AlCuCoW (P4mm) by EAM (force field) (remark: doubtful: it relaxed to a cell whose proportions differ from the given one's by over 8%) => volume 13.9 Å3/atom
MgAs$_{2}$ (I4$_{1}$22) by HSE12s => volume 24.1 Å3/atom